First-principles data

At the rev-vdW-DF2 level, AlMoTi in P6₃/mmc (using the TiNbAl cell parameters) shows a density of states within about 0.2 eV of the Fermi level of 0.626 states/eV per atom.